Simulation summary

formula & symmetry & case & functional & remark & result \\
\hline
adsorbed Si₃H₈ on a NiSi(111) surface terminated by nickel and silicon and already carrying 1.9 acetylacetonate ligands per square nanometer & - & 1.54 nm² cell, acac: acetylacetonate & rev-vdW-DF2 & this method missed its lab check on clean surfaces; an adsorbed state may be short-lived & E_ads (negative if bound) -0.52 eV \\
monoclinic HfO2(001) between TiN(111) electrodes & - & O atom (bonded to 2 Hf at 2.15 to 2.17 Å and 3 Ti at 2.15 to 2.42 Å; 3.1 Å from the defect's centre; 1.4 Å outside the electrode's outer plane) at interstitial N (1.4 Å outside the electrode's outer plane) in a stack & r²SCAN ΔSCF & atoms' shifts narrowly missed their lab check; one small model of the interface & ΔE_B(O 1s) relative to the same atom in the defect-free system 0.13 eV \\
chlorinated monoclinic HfO2(-111), with 2.3 terminal Cl and 6.9 bridging Cl per nm² & - & recoil ejection of HfCl from the surface, kick along the outward normal to the group HfCl as a whole with ligands that it shared with its neighbours, which has 6 Hf-O, 1 Hf-Cl and 1 Cl-Hf bonds to the surface and whose Hf lies 2.88 Å below the highest atom, 1.31 nm² cell at 0 K, one trajectory after a recoil of 15.58 eV, the departing fragment being the kicked atoms with any ligands that hung on them, less any that have broken away & r²SCAN molecular dynamics & may be off, as the trajectory didn't conserve energy well & Δz of the departing fragment at 15.01 fs 0.55 angstrom; Δz of the departing fragment at 30.64 fs 1.07 angstrom; Δz of the departing fragment at 47.69 fs 1.58 angstrom; Δz of the departing fragment at 65.69 fs 2.06 angstrom; Δz of the departing fragment at 86.69 fs 2.56 angstrom; Δz of the departing fragment at 107.69 fs 3.01 angstrom \\
rutile SnO2 & P42/mnm & Zn on Sn's site, charge +1, spin 3/2, about Cs symmetry, nucleus: Sn with 6 O at 2.00 to 2.16 Å, 2.16 Å from the atom with the most spin, mean of 2 alike & DFT-HSE06 & a lower, rearranged state exists; the isotropic part lacks core polarization & smallest-magnitude principal value of the ¹¹⁹Sn hyperfine tensor 44.6 MHz; intermediate-magnitude principal value of the ¹¹⁹Sn hyperfine tensor 46.6 MHz; largest-magnitude principal value of the ¹¹⁹Sn hyperfine tensor 52.0 MHz \\